Computed values

GeNiZr₄ (I422, No. 97)
functional: MACE-MPA-0 (machine-learned potential)
elastic constant C44: 48.56 GPa
Poisson's ratio (Hill average): 0.330
longitudinal speed of sound in a polycrystal: 4.885 km/s
transverse speed of sound in a polycrystal: 2.458 km/s
elastic Debye temperature: 305.1 K

HgS₆Te₂Zn₇ (P3m1, No. 156), +3% equibiaxial strain in (0001)
functional: r2SCAN meta-GGA
energy relative to the unstrained cell: 15.19 meV/atom
mean in-plane stress, positive in tension: 3.447 GPa

Ga₂Ni₂Sn (P-3m1, No. 164), (0001) in-plane biaxial strain of -4.5%, no out-of-plane cell relaxation
functional: DFT (PBEsol)
remark: without LO-TO splitting
highest zone-center phonon frequency: 288 cm⁻¹

MoN₃Y (Ama2, No. 40), -1.5% equibiaxial strain in (010)
functional: DFT (PBEsol)
volume: 14 Å³ per atom

Al₂Li₃MgZn₆ (R3m, No. 160)
functional: r2SCAN+D3(BJ)
formation energy: -0.2 eV per atom

CN₂V₃ (Amm2, No. 38)
functional: PBEsol+DMFT
largest lasting moment of a d shell in the paramagnet: 0.101 μB
largest instantaneous moment of a d shell: 1.691 μB
mass enhancement of the quasiparticles: 1.207

Ag₄Ga₄ScZr₃ (C2/m, No. 12)
functional: PET-OMat-S (machine-learned potential)
formation energy: -0.3 eV per atom

Br₂I₄Li₅Na (Cmmm, No. 65)
functional: AM05
hole mass (harmonic mean over directions): 0.944 m_e

CdIn₂Zr (P4/mmm, No. 123)
functional: DFT (PBEsol)
volume: 21 Å³ per atom

MoTaW₂ (Imm2, No. 44)
functional: HSEsol
computed band gap: 0.0 eV

C3S2 (Cmce), at 1 GPa
functional: r2SCAN meta-GGA
computed band gap: 2.0 eV

NbTaTi (I4mm, No. 107)
functional: r2SCAN-L
density of states within about 0.2 eV of the Fermi level: 1.883 states/eV per atom
mean Fermi velocity: 3.084 10⁵ m/s

rutile GeO₂ (P4₂/mnm, No. 136), under +1.5% shear between [001] and [100]
functional: MACE-MPA-0 (machine-learned potential)
energy relative to the unstrained cell: 0.946 meV/atom
shear stress: 2.076 GPa

AlGa₂Sb₃ (C222, No. 21)
functional: DFT (PBEsol)
computed band gap: 0.4 eV

Li3CoO4 (Cmmm)
functional: HISS
remark: not the ground state
volume: 8 Å³ per atom

AgAuNi₈ (P2/m, No. 10)
functional: HSE06 hybrid DFT
remark: doubtful: the cell isn't fully relaxed
density of states within about 0.2 eV of the Fermi level: 0.246 states/eV per atom
spin polarisation near the Fermi level: -18.83 %
largest spin moment on one atom: 1.163 μB